Within r2SCAN molecular dynamics, the recoil ejection of AlF from the surface of fluorinated α-Al2O3(1-102) with 8.2 terminal F and 8.2 bridging F per nm² (outward-normal kick to the whole AlF group, 3 Al-O and 2 Al-F bonds to the surface, Al 1.57 Å below the highest atom, 1.22 nm² cell, 0 K) (remark: not checked against measurements) is found to have a kinetic energy left in the outward centre-of-mass motion of AlF once free of the surface, estimated for a recoil of 15.79 eV of 1.24 eV.